Calculated properties

ScAuGe in P63mc, no. 186, biaxially strained by -0.5% in the (0001) plane | DFT (PBE) (remark: doubtful) | average DOS within approximately ±0.2 eV of the Fermi level: 0.179 states/eV per atom
Mg2NiAgSb2 in P-4m2 | PET-OMAD-S (machine-learned potential) | modulus of rigidity (Hill average): 35.05 GPa | Hill-averaged Young's modulus: 90.44 GPa | maximum zone-centre vibrational frequency of the computational cell: 243.6 cm^-1 | Hill-averaged Poisson ratio: 0.290 | isotropic aggregate V_P: 4.348 km s⁻¹ | speed of sound (shear waves, polycrystal): 2.364 km s⁻¹
NbSiC2 in P-4m2, no. 115 | r2SCAN meta-GGA | bulk resistivity × MFP, basal plane: 8.891 10⁻¹⁶ Ω m² | ρ_0λ along c: 12.90 10⁻¹⁶ Ω m²
zincblende gallium monophosphide in F-43m, no. 216, biaxially strained by -1% in the (111) plane | DFT (PBEsol) | speed of sound (shear waves, polycrystal): 3.562 km s⁻¹ | Debye temperature (elastic): 435.5 K [expt.: unstrained GaP (F-43m): transverse speed of sound = 3.75 km/s; unstrained GaP (zincblende, F-43m): Debye temperature = 460 K (0 K)]